DFT results

HSE06 ΔSCF predicts that a Zr atom (bonded to 5 O at 2.09 to 2.22 Å and 1 Al at 3.03 Å; 2.0 Å from the defect's centre; 0.9 Å into the amorphous ZrO2 from the interface) at an O vacancy (charge -1; spin moment 1 μB; 0.1 Å into the amorphous Al2O3 from the interface) in a stack of amorphous ZrO2 on amorphous Al2O3 (remark: atoms' shifts narrowly missed their lab check; one small model of the interface; the mean of any spin-split line) has a Zr 3d binding energy shift relative to the average inside the defect-free amorphous ZrO2 of -1.93 eV.
r2SCAN+rVV10 + harmonic transition-state theory on rescaled rev-vdW-DF2 geometries and vibrations predicts that inward diffusion of S into Si-terminated hexagonal MoSi2(10-11) (1.4 sulfur atoms nm⁻², surface to subsurface (depth ≤ 2.15 Å), most stable site in each region) (remark: not checked against measurements; the saddle leads to a state with a displaced host atom) has a rate constant at 200 °C expressed as log₁₀(k/s⁻¹) of -47.9, a rate constant at 300 °C expressed as log₁₀(k/s⁻¹) of -37.4 and a rate constant at 400 °C expressed as log₁₀(k/s⁻¹) of -29.9.
HSE06-D3(BJ)//r2SCAN+rVV10 predicts that the reaction O-H* + Si2Cl6 + NMe3 → O-Si(SiCl3)Cl2* + NMe3·HCl (first ligand exchange; SiCl3 = trichlorosilyl) on (101)-oriented alpha-cristobalite SiO2 with a silanol number of 4.9 OH/nm2 (all single silanols) (lateral cell size 1.63 nm²) (remark: r2SCAN+rVV10 missed its lab check on barriers; a higher saddle may lie on the way; other bonds change too; the relay never takes the proton) has a barrier height above an intermediate of 1.31 eV, a relative energy of the TS (separated reactants = 0) of -1.04 eV, a backward activation energy from the adsorbed product complex of 1.81 eV and an overall activation energy (maximum energy increase from any state to any later state, including desorption) of 1.43 eV.
ωB97X-D3(BJ) gives the gas-phase oxidative addition Ir(hfac)(CO)2 + N2H4 → Ir(hfac)(NH2)2(CO)2 (hfac: hexafluoroacetylacetonate) a Hirshfeld charge q_Ir in reactant 1 of 0.10 e, a reacting N–N bond distance in reactant 2 of 1.42 Å, a Mayer bond order of the reacting N–N bond in the second reactant of 1.08 and a net atomic charge of the reacting N in reactant 2 by Hirshfeld partitioning of -0.23 e.